Simulation summary

HSE predicts that V_O defect in the interface region of a-ZrO2 on a-Al2O3 (z = 4.2 Å into a-ZrO2 (z = 0 at interface 1), bonding neighbors: 3 Zr) (remark: one site in one model; the glass itself may hold the carrier; this method missed its lab check) has a vertical level above valence band of amorphous ZrO2 (charge -2 to -1) of 4.04 eV, a relaxation energy after the vertical transition (charge -2 to -1) of 0.75 eV and a mass-weighted displacement ΔQ between the charge states (-1/-2) of 3.3 amu^½ Å.